Within r²SCAN, MgCd₂Sc₆In₃ (C2/m, no. 12) is found to have a density of 5.384 g/cm³, a mean distance to the nearest neighbour of 3.031 Å, a lattice constant a of 10.00 Å, a lattice constant b of 7.094 Å, a lattice constant c of 7.884 Å and a β of the conventional cell of 107.8 °.

Within r²SCAN, CuInSiTe₄ (I4̄, no. 82) is found to have a density of 5.371 g/cm³, a mean distance to the nearest neighbour of 2.585 Å, a lattice constant a of 6.249 Å, a lattice constant c of 11.35 Å and a mean distance from the Te site to its 3 nearest neighbours of 2.648 Å.

Within r²SCAN, B₅P₃BiSb (R3m, no. 160) is found to have a density of 5.434 g/cm³, a mean distance to the nearest neighbour of 2.041 Å, a lattice constant a of 3.450 Å, a lattice constant c of 42.49 Å and a mean distance from the Bi site to its 4 nearest neighbours of 2.268 Å.

YHfAs (P4/nmm, no. 129) was studied in r²SCAN, where its density equals 8.622 g/cm³, its mean distance to the nearest neighbour equals 2.922 Å, its lattice constant a equals 4.097 Å, its lattice constant c equals 7.857 Å and its mean distance from the Hf site to its 8 nearest neighbours equals 2.892 Å.

Within r²SCAN, TiNbP2 (P-3m1) is found to have a density of 5.286 g/cm³, a mean distance to the nearest neighbour of 2.514 Å, a lattice constant a of 3.411 Å, a lattice constant c of 6.322 Å and a mean distance from the Nb site to its 6 nearest neighbours of 2.547 Å.

HfSi₄C₃Ge₂ (Cm, no. 8) was studied in r²SCAN, where its density equals 5.334 g/cm³, its mean distance to the nearest neighbour equals 2.012 Å, its lattice constant a equals 10.83 Å, its lattice constant b equals 3.414 Å, its lattice constant c equals 8.747 Å and its β of the conventional cell equals 114.7 °.

Zr₄AsP₃Te₂Se₂ (P1, no. 1) was studied in r²SCAN, where its density equals 6.264 g/cm³, its mean distance to the nearest neighbour equals 2.670 Å, its lattice constant a equals 6.345 Å, its lattice constant b equals 6.346 Å, its lattice constant c equals 7.349 Å and its mean distance from As to its 6 nearest neighbours equals 2.764 Å.

Pb₂Sb₂O₇ (C2/m, no. 12) was studied in PBEsol, where its density equals 6.346 g/cm³, its mean distance to the nearest neighbour equals 1.994 Å, its lattice constant a equals 6.723 Å, its lattice constant b equals 10.52 Å, its lattice constant c equals 5.822 Å and its β of the conventional cell equals 101.8 °.

MgCdTeS (Cm, no. 8) was studied in r²SCAN, where its density equals 4.297 g/cm³, its mean distance to the nearest neighbour equals 2.571 Å, its lattice constant a equals 14.30 Å, its lattice constant b equals 4.352 Å, its lattice constant c equals 7.496 Å and its β of the conventional cell equals 100.8 °.

Within r²SCAN, MoTa₂NbC₄ (P4/mmm, no. 123) is found to have a density of 11.34 g/cm³, a mean distance to the nearest neighbour of 2.205 Å, a lattice constant a of 3.143 Å, a lattice constant c of 8.881 Å and a mean distance from the Mo site to its 6 nearest neighbours of 2.218 Å.

Within r²SCAN, Cs₃AuBr₂ (I4/mmm, no. 139) is found to have a density of 4.293 g/cm³, a mean distance to the nearest neighbour of 3.650 Å, a lattice constant a of 5.164 Å, a lattice constant c of 21.92 Å and a mean distance from the Br site to its 6 nearest neighbours of 3.652 Å.

Within r²SCAN, Cs₄SSe (P4/mmm, no. 123) is found to have a density of 3.721 g/cm³, a mean distance to the nearest neighbour of 3.576 Å, a lattice constant a of 5.869 Å, a lattice constant c of 8.327 Å and a mean distance from the Cs site to its 10 nearest neighbours of 3.932 Å.